Ta₂V₃CN₄ (110) (I4/mmm), 6.3 Å slab by PBE (remark: doubtful: it includes the strain energy of another functional's geometry) => surface energy γ 1.22 J/m2
Co₃Ni₂Cu (P3̄m1) by EAM (force field) => elastic tensor component C44 59.99 GPa, Poisson's ratio νH in the Hill approximation 0.315
fcc Ti (110), 4.3 Å slab by PBE (remark: doubtful: it includes the strain energy of another functional's geometry) => surface energy γ 1.85 J/m2 [measured: Ti (phase not stated): mean surface energy = 1.69 J/m² (at the melting point)]
TiTaC₂ (112̄0) (R3̄m), 6.2 Å slab by PBE => DOS near EF (about ±0.2 eV) 0.582 states/eV per atom
HfZr₂MoC₄ (010) (Cm), 4.9 Å slab by PBE => work function 3.61 eV
Cu2SnBi (P-6m2), (11-20) surface, 4.2 Å film by PBE+D3 (remark: doubtful) => DOS near EF (about ±0.2 eV) 0.393 states/eV per atom
SnGeSi₂O₈ (P1̄) by PBEsol => D_calc 5.628 g/cc, mean NN distance 1.810 Å, unit-cell parameter a 4.426 Å, b-axis length 5.207 Å, lattice parameter c 5.208 Å, mean Ge–neighbor distance (6 nearest neighbors) 1.905 Å
Ta2Si (I4/mcm), (101) surface, 7.7 Å film by PBE => DOS near EF (about ±0.2 eV) 0.770 states/eV per atom